Simulation summary

Compound & Space group & System & Method & Remark & Result \\
\hline
HfNbCoSi$_{2}$ & C2/m & (010) face, 3.8 Å film & r²SCAN & - & near-Fermi-level density of states (DOS, window half-width ≈ 0.2 eV) 0.858 states/eV per atom \\
ScFe$_{4}$Si$_{2}$ & P4$_{2}$/mnm & neutral Fe-site vacancy, 28-atom cell & GGA-PBEsol & - & average nearest-neighbor outward relaxation at the defect site -0.049 Å; maximum host-atom displacement 0.152 Å \\
Y2IrRh & Fm-3m & Au substituting for Ir, 1 in 8 & optB88-vdW & - & near-Fermi-level density of states (DOS, window half-width ≈ 0.4 eV) 0.442 states/eV per atom \\
GeSiN$_{2}$O & Pmm2 & S dopant on a N site (next to 1 Ge and 2 Si), 1 in 16 & GGA-PBEsol & - & total spin magnetic moment of the cell 1 Bohr magnetons; largest single-site spin moment (m$_{max}$) 0.149 Bohr magnetons \\
Zr$_{4}$SnC$_{2}$Sb & P$\bar{6}$m2 & - & GGA-PBEsol & - & B$_{0}$ 141 GPa \\
Ti$_{2}$RhSi$_{2}$ & P4/mbm & (100) face, 12.2 Å film & GGA-PBEsol & - & surface energy per unit area 2.5 J/m^2 \\
Ba$_{4}$S$_{3}$O & P$\bar{4}$3m & - & r²SCAN & doubtful & direction-averaged hole mass m$_{h}$ (harmonic mean) 2.824 mₑ \\
BaPbF6 & R-3m & O substituting for F, 8.33% O & r²SCAN & - & total spin magnetic moment of the cell 1 Bohr magnetons; largest single-site spin moment (m$_{max}$) 0.910 Bohr magnetons \\
In$_{3}$GaAl$_{3}$N$_{7}$ & R3m & S dopant on a N site (site 3 of 7), 1 in 21 & r²SCAN & - & unit cell dimension a 3.320 Å; length of lattice vector c 57.98 Å; average distance from the dopant site to its 4 nearest neighbors 2.393 Å; atomic volume change ΔΩ/Ω$_{0}$ 3.730 % \\
Ta$_{2}$W$_{3}$C$_{5}$ & P$\bar{6}$m2 & Nb dopant on a Ta site, 25% Nb & r²SCAN-L & - & near-Fermi-level density of states (DOS, window half-width ≈ 0.4 eV) 0.437 states/eV per atom \\
SnHgTl2Te4 & #121 & (100) slab, 12.6 Å thick & mBEEF & - & theoretical band gap 0.9 eV \\
V3Co & Pm-3n & Bi substituting for V, 1 in 24 & r²SCAN+rVV10 & - & substitution energy 2.3 eV \\
Cs2SnCl4Br2 & I4/mmm & O substituting for Cl, 1 in 16 & GGA-PBEsol & - & substitution energy 1.8 eV \\
Ti$_{3}$Se$_{4}$ & P6$_{3}$/m & Ga dopant on a Ti site, 5.56% Ga & MS1 & - & near-Fermi-level density of states (DOS, window half-width ≈ 0.4 eV) 0.599 states/eV per atom \\
Ag$_{2}$ClBr & I$\bar{4}$2d & (110) face, 4.2 Å film & r²SCAN & - & VBM depth below vacuum 6.3 eV \\
LaRu$_{4}$B$_{4}$ & P4$_{2}$/n & Ce dopant on a La site, 1 in 4 & r²SCAN+SOC & - & near-Fermi-level density of states (DOS, window half-width ≈ 0.4 eV) 0.539 states/eV per atom \\